Computed values

- monoclinic hafnium(IV) oxide (space group P2₁/c), pair made of a substitutional S impurity at the O site and interstitial H (S_{O}–Hᵢ), charge 0, spin 1/2, on the O site with 3 Hf at a mean 2.08 Å, about C1 symmetry, nucleus: O with 3 Hf at 2.08 to 2.12 Å, 4.16 Å from the atom with the most spin: PBEsol on HSE06 geometries (remark: this charge is never the stable one) ¹⁷O Fermi contact term -13.5 MHz, A_dip(¹⁷O) (A∥ = A_iso + 2A_dip) -4.58 MHz, ¹⁷O quadrupole coupling constant -1.08 MHz, Voronoi spin population of the atom 0.032 electrons